Calculated properties

1. HfO2 [Pca21], vacancy of Hf, charge -3, spin 1/2, about C1 symmetry, nucleus: Hf with 7 O at 2.00 to 2.27 Å, 2.12 Å from the atom with the most spin: DD-PBE0 on HSE06 geometries (remark: this charge is never the stable one; the electron may be partly the host's own; the isotropic part lacks core polarization) Hf-177 isotropic HFCC -21.8 MHz, b(¹⁷⁷Hf) in A∥ = a + 2b -0.69 MHz